Crystal  Space group  Case  Method  Remark  Result
Mg at the Σ5 (310)[001] symmetric tilt grain boundary in bcc Mo  -  substituting for Mo, 3.19 solute atoms per nm²  PBEsol + Landauer transport  the same calculation in r2SCAN missed its lab check on pure metals' clean boundaries; may not be converged  specific resistance added to the clean boundary's 0.335 fΩ m²; specific resistance 0.973 fΩ m²; mean electron reflection probability 55.2 %; Landauer conductance per area 0.5673 ×10¹⁵ S/m²
NHNH_ads on rhodium (211)  -  -  optB88-vdW//rev-vdW-DF2  the same calculation in rev-vdW-DF2 missed its lab check  adsorption energy (negative if bound) -2.53 eV; formation energy (against NH3(g) and H2(g)) 0.64 eV
an intermediate of the gas-phase ligand exchange Ta(CH3O)5 + BH3 → TaH(CH3O)4 + BH2OCH3  -  singlet, with both the old and the new bonds  ωB97X-D3(BJ)  -  entropy at 298 K and 1 bar relative to the separated reactants -170.2 J/(mol K); Ta-B distance (additional bond between the two reactants) 2.63 Å; Ta-B Mayer bond order (additional bond between the two reactants) 0.23; total Hirshfeld charge on the first reactant's atoms 0.24 e
wurtzite GaN with Ca on 16.7% of the cation sites and Ti on 16.7% of the cation sites  -  (0001) film at -2% biaxial strain, one quasi-random Ga32Ca8Ti8N48 cell  r2SCAN+rVV10  -  mean Born effective charge of Ga (perpendicular to c) 2.73 e; mean Born effective charge of Ga (along c) 2.84 e; mean Born effective charge of Ca (perpendicular to c) 2.26 e; mean Born effective charge of Ca (along c) 2.34 e; mean Born effective charge of Ti (perpendicular to c) 3.50 e; mean Born effective charge of Ti (along c) 3.67 e
α-cristobalite SiO2(101) surface with a single-silanol density of 4.9 nm⁻²  -  reaction O-H* + MoOCl4 → O-MoOCl3* + HCl (first ligand exchange), surface supercell of 1.63 nm²  rev-vdW-DF2//r2SCAN+rVV10  not checked against measurements  adsorption energy before reaction (negative if bound) -0.76 eV; reaction energy (from the separated reactants to the separated products) 0.01 eV; reaction energy (from the separated reactants to the separated products, at the best site found) -0.22 eV; reaction energy (from the separated reactants to the adsorbed products, before desorption) -0.63 eV; desorption energy of the gaseous product 0.64 eV
gaseous Co(acac)⁻  -  anion of: (acetylacetonato)cobalt  ωB97M-V//ωB97X-D3(BJ)  -  ground-state spin multiplicity 4
e + GeF4(THF) → GeF3(THF)⁻ + F (gas-phase dissociative attachment, anion as a weakly bound complex of fragments)  -  thf: tetrahydrofuran  PBE0-D3(BJ)//ωB97X-D3(BJ)  not checked against measurements  thermochemical threshold energy at 0 K 1.58 eV
dissociative ionization of gaseous In(NH2) by electron impact yielding In⁺ + NH2 + 2 e⁻  -  -  PBE0-D3(BJ)//ωB97X-D3(BJ)  not checked against measurements  thermochemical threshold energy at 0 K 8.77 eV
[VO(C6H5O2)(OH)(H2O)2]+ (solvent: water)  -  octahedral, singlet, ligand bound by 1 phenolic O and 1 phenolic OH, protonated at coordinated phenolic O; ligand, in any protonation state: catecholate  B3LYP-D4/C-PCM with 12 explicit outer waters  -  mean bond length from V to the ligand's phenolic O 1.862 Å; mean bond length from V to the ligand's phenolic OH 2.301 Å; mean bond length from V to oxo 1.578 Å; mean bond length from V to hydroxide 1.773 Å; mean bond length from V to water 2.045 Å; number of hydrogen bonds donated to the outer waters 6
thermal ALD of Ir on Ir(111) from Ir(EtCp)(chd), then O3, then H2  -  doses: 10 Pa for 2 s then 100 Pa for 10 s then 100 Pa for 10 s, with 5 s purges, chd: 1,3-cyclohexadiene  a mean-field microkinetic model on r2SCAN+rVV10//rev-vdW-DF2 (worse than guessing on published processes)  this model missed its lab check; the model has no sink for the precursor's carbon, so any that stays limits growth  lowest temperature of the ALD window (scanned from 50 to 400 °C) 225 °C
TiI4 adsorbed on hydroxylated monoclinic ZrO2(-111), with 4.5 bridging OH per nm²  -  coverage 0.75 per nm², intact  r2SCAN+rVV10  not checked against measurements; a bond of the surface opens  adsorption energy (negative if bound) -2.62 eV
gaseous Ru(CO)3(tBu-dad)⁻  -  doublet, anion of: tricarbonyl(1,4-di-tert-butyl-1,4-diazabutadiene)ruthenium  ωB97X-D3(BJ)  -  smallest C-Ru-N angle 91 degrees; largest C-Ru-N angle 178 degrees; N-Ru-N angle 77 degrees
elementary step cyclo[C(C(C)(CH2))CH(O)CHC(C)CHCH]* -> cyclo[C(C(C)(CH2))CH(O)CC(C)CHCH]* + H* on the Ru(0001) surface  -  -  rev-vdW-DF2  this method missed its lab check  activation barrier from the adsorbed reactant 1.45 eV
hydroxylated monoclinic HfO2 (-111) facet with 2.3 terminal OH and 2.3 μ-OH groups per nm²  -  surface Hf atom (bonded to 6 O, and to Cl of the adsorbate; 1.9 Å below the adsorbate-free surface's top heavy atom) beside intact adsorbed Cl2, 0.76 nm⁻² coverage  PBEsol ΔSCF on r2SCAN+rVV10 geometries  its lab check passed, but had no case like this; less sure for a transition metal in a compound  core-level Hf 4f7/2 binding-energy shift (relative to the substrate's own line) 0.18 eV
disilicon dinitride oxide  No. 36  Sn replacing Si, charge -1, spin 1/2, about C1 symmetry, nucleus: N with 2 Si at 1.66 Å and 1 Sn at 2.07 Å, 2.07 Å from the atom with the most spin  hybrid DFT (HSE06)  this charge is never the stable one  isotropic ¹⁴N hyperfine coupling a 54.1 MHz; axial ¹⁴N hyperfine coupling b (A∥ = a + 2b) 7.56 MHz; quadrupole coupling eQVzz/h of ¹⁴N -1.80 MHz; field-gradient asymmetry η 0.08; net spin on the atom (in its Voronoi cell) 0.157 electrons; net s spin on the atom (in its PAW sphere) 0.019 electrons
interstitial Ni atom in OSG (SiCOH) with two methyl groups per three Si atoms  -  E_F = E_CBM − E_g/2  PBEsol on r2SCAN geometries  not checked against measurements; the glass is a bond-switching model; a higher charge may be more stable  most stable charge state 0.00 e
melt-quenched amorphous InGaZnO4 (quench rate 270 K/ps)  -  H atom (of a hydroxyl; nearest O at 0.971 and 1.97 Å; its O has Ga at 1.92 Å (which has 5 O), Zn at 2.01 Å (4 O), In at 2.50 Å (5 O)) at interstitial H (charge -1; as a hydroxyl; nearest metals Zn at 2.4 Å, Ga at 2.4 Å, Ga at 2.5 Å, In at 2.7 Å and Zn at 2.7 Å)  LAK on r2SCAN geometries  such values missed their lab check, which had only other elements; a learned potential made the glass; the structure isn't a minimum in HSE06; it may ionize in a larger cell; metals trap two of the electrons, and in HSE06 such forms are almost never as stable as charge +1  quadrupole coupling C_Q of ²H 0.278 MHz; field-gradient asymmetry η 0.05
alpha-aluminum oxide  No. 167  In replacing Al, charge +1, spin 1/2, about C1 symmetry, nucleus: O with 4 Al at 1.89 to 2.10 Å, 2.39 Å from the atom with the most spin  DD-PBE0 on HSE06 geometries  -  isotropic ¹⁷O hyperfine coupling a -43.5 MHz; axial ¹⁷O hyperfine coupling b (A∥ = a + 2b) -58.0 MHz; quadrupole coupling eQVzz/h of ¹⁷O -4.75 MHz; net spin on the atom (in its Voronoi cell) 0.347 electrons
AgZr2  No. 139  crystal structure from r2SCAN  r2SCAN + Boltzmann transport with a constant mean free path  this method missed its lab check; the mean Hall coefficient's sign depends on the scattering that is assumed; the bands' parts of the mean Hall coefficient nearly cancel, so unequal scattering could change even its sign  ordinary weak-field Hall coefficient at 295 K (negative if electron-like) (field along a) 0.338 ×10⁻¹⁰ m³/C; ordinary weak-field Hall coefficient at 295 K (negative if electron-like) (field along c) -2.27 ×10⁻¹⁰ m³/C; ordinary weak-field Hall coefficient at 295 K (negative if electron-like) (averaged over directions) -0.529 ×10⁻¹⁰ m³/C
aqueous conversion of [Hf(C2H3O2)(OH)(H2O)4]²⁺ (pentagonal bipyramidal, singlet, ligand bound by 2 carboxyl O) to [Hf(C2H3O2)(OH)(H2O)5]²⁺ (dodecahedral, singlet, ligand bound by 2 carboxyl O)  -  balanced by liquid water; ligand, in any protonation state: acetate  LC-ωPBE-D3(BJ)/SMD//B3LYP-D4 with no outer waters  not checked against measurements  standard Gibbs energy change at 25 °C 13.8 kJ/mol
cleavage of one Al–Cl bond in adsorbed Al(CH3CH(CH2)CH3)Cl2 to give adsorbed Al(CH3CH(CH2)CH3)Cl and Cl on Al-terminated Al3Ta(110)  -  -  r2SCAN+rVV10//rev-vdW-DF2  the same calculation in rev-vdW-DF2 missed its lab check  activation barrier from the adsorbed reactant 0.60 eV; energy of the transition state relative to the gas-phase reactant -1.68 eV
filled β-Mn-type Mo3NPt2  -  crystal structure from r2SCAN  DFT (PBEsol)  -  mean Fermi velocity 2.08 ×10⁵ m/s
Y-doped monoclinic ZrO2 (P21/c) with Y on 12.5% of cation sites and charge-compensating vacancies on 3.12% of O sites  -  0 GPa, Zr28Y4O62 quasirandom supercell, single configuration  r2SCAN+rVV10  -  density 5.672 g/cm³; effective polar phonon frequency 338 cm-1
nickel disilicide  No. 225  V_NiV_Si  DFT (PBEsol)  the same calculation in r2SCAN missed its lab check on diffusion in compounds; which defect holds an off-stoichiometry is unsure  effective formation energy (stoichiometric crystal at 300 °C) 1.53 eV
hydrogenated amorphous SiCN with 21 atomic percent hydrogen (simulated as Si46N32C26H28)  -  one CO2 molecule, guest in the most stable position of one cell, its centre 2.38 Å from the nearest atom of the empty glass, nearest guest–host pair O–H at 2.24 Å  rev-vdW-DF2 on r2SCAN+rVV10 geometries  not checked against measurements; the glass is a bond-switching model; for the intact gas, which may also react with the glass  solution energy (from the free gas, negative if bound) -0.35 eV
Sb-doped monoclinic ZrO2 (P21/c) with Sb on 12.5% of cation sites and charge-compensating vacancies on 3.12% of O sites  -  0 GPa, Zr28Sb4O62 quasirandom supercell, single configuration  r2SCAN+rVV10  -  mean static permittivity (at fixed strain) 22.6; lowest principal static permittivity (at fixed strain) 18.5; middle principal static permittivity (at fixed strain) 23.0; highest principal static permittivity (at fixed strain) 26.3
glassy In2O3  -  O atom (bonded to 4 In; 3.47 Å from the defect) at an O vacancy holding two H (charge +2; as one H on metal and a hydroxyl; the missing O was bonded to 4 In; nearest metals In at 2.0 Å, In at 2.3 Å, In at 2.4 Å, In at 3.0 Å and In at 3.7 Å)  LAK on r2SCAN geometries  such values missed their lab check; a learned potential made the glass; the sign means little, as η is near 1  quadrupole coupling C_Q of ¹⁷O -2.19 MHz
isolated AlN(11-20) slab of 10 cation planes built from the P6_3mc wurtzite phase  -  each surface carrying 1 added HCl per 27 Å²  r2SCAN+rVV10  not checked against measurements  surface stress along the cell's 4.97 Å edge (positive if tensile) -1.39 N/m; surface stress perpendicular to the cell's 4.97 Å edge (positive if tensile) -1.86 N/m; magnitude of the shear surface stress along the cell's 4.97 Å edge 0.00 N/m
surface-fluorinated monoclinic HfO2(-111) (F coverage: 18.3 atoms/nm²)  -  reaction Hf(OCH3)4* → Hf vacancy + Hf(OCH3)4(g) at a top Hf atom (originally bonded to already come out onto the surface, 6.3 Å from its site, and has 6 F), restructured surface, 1.31 nm² supercell  rev-vdW-DF2//r2SCAN+rVV10  not checked against measurements; includes a rearrangement of the surface; the surface has many rebuilt forms, and lower ones may exist; the surface is metastable, as it has a lower form  desorption energy of the etch product 3.17 eV
fcc Rh(111) / 1 atomic plane of bcc W(110) / fcc Rh(111) junction  -  bottom/middle/top, surface cell ratio 6:5:6, ε_max = 2.6%, in-plane rotation of close-packed rows between adjacent crystals 19° (lower interface), 19° (upper interface), twin-related leads  DFT (r2SCAN)  this method missed its lab check; an idealized interface; a layer is distorted or partly rebuilt; it has moments that may be an artifact  work of adhesion (between the W and the upper Rh) 6.08 J/m²
reaction SnH3(g) → SnH2(g) + H(g)  -  -  PBE0-D3(BJ)//ωB97X-D3(BJ)  not checked against measurements  bond dissociation energy at 0 K 2.03 eV
a-InGaO (In:Ga = 1:1)  -  Ga atom (bonded to 4 O; to 5 O without the defect; 2.35 Å from the defect) at interstitial H (charge +1; as a hydroxyl; nearest metals Ga at 2.3 Å, Ga at 2.3 Å, Ga at 2.5 Å, Ga at 2.9 Å and In at 3.2 Å)  DFT (r2SCAN)  such values missed their lab check; a learned potential made the glass  quadrupole coupling C_Q of ⁷¹Ga -13.5 MHz; field-gradient asymmetry η 0.68